Compound & Space group & Method & Density of states within about 0.4 eV of the Fermi energy [states/eV per atom] \\
\hline
Ti3Pd4Si4 & Immm & r²SCAN+rVV10 & 0.515 \\